Computed values

* Pd2Ge3Si in Aem2: PET-OMat-S (machine-learned potential) lowest optical phonon at the zone centre (negative if imaginary) 42.65 cm⁻¹
* CrCo₆Sn in P4/mmm: PET-OMat-S (machine-learned potential) lowest optical phonon at the zone centre (negative if imaginary) 118.2 cm⁻¹
* ordered Ta₀.₅Nb₀.₅Co₂ in P-3m1: PET-OMat-S (machine-learned potential) lowest optical phonon at the zone centre (negative if imaginary) 45.00 cm⁻¹
* ZrHg2Sb in I-4m2: r²SCAN lowest optical phonon at the zone centre (negative if imaginary) 42.74 cm⁻¹
* AlYCu₂ in Fm-3m: GGA-PBEsol lowest optical phonon at the zone centre (negative if imaginary) 110.5 cm⁻¹
* In2TeSe in Fmmm: MACE-MPA-0 (machine-learned potential) lowest optical phonon at the zone centre (negative if imaginary) -29.11 cm⁻¹
* Hf₂NbMo₃ in R-3m: HSE lowest optical phonon at the zone centre (negative if imaginary) 139.9 cm⁻¹
* Tl₂YBiS₄ in P2/m: PET-OMAD-S (machine-learned potential) lowest optical phonon at the zone centre (negative if imaginary) 34.61 cm⁻¹
* In2GaAlSb4 in Amm2, +1% biaxial strain in the (001) plane: MACE-MPA-0 (machine-learned potential) lowest optical phonon at the zone centre (negative if imaginary) 35.65 cm⁻¹
* Ir₃Ge in Fm-3m: DFT-LDA lowest optical phonon at the zone centre (negative if imaginary) -88.79 cm⁻¹
* BaAg2ZnSn in Imm2: PET-MAD-S 1.6 (machine-learned potential) lowest optical phonon at the zone centre (negative if imaginary) 51.70 cm⁻¹
* RuCoCu₂Al₆ in P3m1: SevenNet-0 (machine-learned potential) lowest optical phonon at the zone centre (negative if imaginary) 68.03 cm⁻¹
* TiCoCu in I4mm: EAM (force field) (remark: doubtful: it relaxed to a cell whose proportions differ from the given one's by over 8%) lowest optical phonon at the zone centre (negative if imaginary) 213.5 cm⁻¹
* Mn₂Ti₂CSi₂ in I4/mmm: GGA-PBEsol lowest optical phonon at the zone centre (negative if imaginary) 146.2 cm⁻¹
* Bi4STe5 in Cm: GFN1-xTB (tight binding) lowest optical phonon at the zone centre (negative if imaginary) 31.74 cm⁻¹
* MnFe3 in P2/m: PET-OMat-S (machine-learned potential) lowest optical phonon at the zone centre (negative if imaginary) 158.3 cm⁻¹